Mn2Si (manganese silicide) (No. 139)
functional: r2SCAN meta-GGA
unscreened intraband plasma energy: 1.89 eV
smallest eigenvalue of the unscreened plasma frequency tensor: 1.80 eV
lowest-energy plasmon: 19.87 eV
solar absorptance αs (opaque): 44 %
daylight transmittance of a 10 nm film: 20 %
hyperbolic window width: 0.00 eV

In4GaBi intermetallic (No. 123)
functional: r2SCAN meta-GGA
unscreened intraband plasma energy: 8.42 eV
smallest eigenvalue of the unscreened plasma frequency tensor: 7.95 eV
lowest-energy plasmon: 11.49 eV
plasmonic quality factor −ε1/ε2 at 633 nm: 1.9
solar absorptance αs (opaque): 12 %
daylight transmittance of a 10 nm film: 15 %